Simulation summary

r²SCAN ΔSCF on r²SCAN+rVV10 geometries predicts that a surface Zr atom (bonded to 6 O, and to N of the adsorbate; 1.3 Å below the adsorbate-free surface's top heavy atom) beside intact adsorbed BuNH2 on hydroxylated monoclinic ZrO2(-111) surface (4.5 bridging OH/nm²) (surface coverage 0.75 nm⁻²) (remark: its lab check passed, but had no case like this; a bond of the surface opens; less sure for a transition metal in a compound) has a core-level Zr 3d5/2 binding-energy shift (relative to the substrate's own line) of 0.20 eV, an initial-state part of the Zr 3d5/2 shift (relative to the substrate's own line) of 0.15 eV and a final-state (screening) part of the Zr 3d5/2 shift (relative to the substrate's own line) of 0.05 eV.